r2SCAN meta-GGA run on Σ5 (310)[001] symmetric tilt coincidence-site-lattice boundary in CsCl-type RuAl with Mg occupying the Ru site, substituting for Ru 0.6 Å from the boundary plane, one solute atom per 0.84 nm² (remark: not checked against measurements) finished: solute binding energy relative to a substitutional site in bulk RuAl, negative if bound = -0.14 eV